First-principles data

Task: estimate the rev-vdW-DF2 result for N2 adsorbed on Ru(0001) precovered with 7.9 CO per nm² (1.02 nm² cell) (remark: this method missed its lab check on clean surfaces).
Answer: ΔE_ads (negative for stable adsorption) -0.66 eV and ΔE_ads relative to the clean surface (positive = weaker adsorption) 0.08 eV

Task: estimate the rev-vdW-DF2//r2SCAN+rVV10 result for SiCl4 on the fluorinated α-Al2O3 (0001) face with 5.1 on-top F and 5.1 bridging F per square nanometre (non-dissociative adsorption, θ = 0.73 nm⁻²) (remark: not checked against measurements).
Answer: binding energy to the surface (negative if bound) -0.24 eV

Task: estimate the HSE06-D3//r2SCAN+rVV10 result for the SF6 + bare siloxane-terminated α-quartz SiO2(0001) system (non-dissociative adsorption, θ = 0.70 nm⁻²) (remark: not checked against measurements).
Answer: binding energy to the surface (negative if bound) -0.22 eV

Q: What does rev-vdW-DF2//r2SCAN+rVV10 give for octafluorocyclobutane adsorbed on Si(100)-(2×1), with one Cl on each dimer atom (non-dissociative adsorption, θ = 0.85 nm⁻²) (remark: not checked against measurements)?
A: The binding energy to the surface (negative if bound) is -0.19 eV.